Computed values

With r²SCAN on HSE06 geometries, we obtain for Te on Si's site next to interstitial O in diamond cubic Si in Fd-3m (charge +1, spin 1/2, about Cs symmetry, nucleus: Si with 3 Si at 2.32 to 2.35 Å and 1 Te at 2.68 Å, with the most spin, mean of 2 alike) (remark: probably depends on the cell's size) a net unpaired spin inside the atomic Voronoi polyhedron of 0.124 electrons.
With HSE06, we obtain for La on Hf's site next to La on Hf's site in monoclinic HfO2 in P21/c (charge -1, spin 1/2, about C1 symmetry, nucleus: Hf with 7 O at 2.06 to 2.20 Å, 2.16 Å from the atom with the most spin) (remark: this charge is never the stable one) a net unpaired spin inside the atomic Voronoi polyhedron of -0.015 electrons, an atomic s spin population ρs (PAW sphere) of -0.001 electrons, a p-projected spin magnetization within the atom's PAW sphere of -0.001 electrons and a d-projected spin magnetization within the atom's PAW sphere of -0.015 electrons.